Computed values

## baddeleyite-type HfO2, tungsten in an interstitial position (W_i), total magnetic moment 0 μB for q = 0 and 1 μB for q = -1
HISS results
remark: the spin is unsure; a lower electronic state was found; from an extrapolated curve; such barriers missed their lab check, and real ones can be far lower
Marcus capture barrier (electron capture at charge 0): 0.07 eV

## zinc-blende GaAs (space group F-43m), vacancy-beryllium pair (VAs–BeGa), net spin moment: 0 μB for charge 0, 1 μB for charge -1, metastable defect configuration for charge 0
r2SCAN results
remark: one charge is never the lowest (negative U); other motions may carry the capture; one vibration describes it poorly; such barriers missed their lab check, and real ones can be far lower
Marcus capture barrier (hole capture at charge -1): 0.11 eV